[PBEsol] YbRh2Si2 [I4/mmm]: density of states within about 0.4 eV of the Fermi energy = 2.374 states/eV per atom
[LDA] CeRhIn5 [P4/mmm], gold dopant on a rhodium site (Au_Rh), on 1 of 4 sublattice sites: density of states within about 0.4 eV of the Fermi energy = 1.281 states/eV per atom, spin polarization P close to the Fermi level = 32.40 %, cell spin magnetic moment = 2.377 μB, largest local magnetic moment (spin contribution) = 0.504 μB